DFT results

Mg$_{15}$OsSi$_{16}$O$_{48}$ (Cm); DFT-r2SCAN; formation energy from the elements -2.71 eV atom⁻¹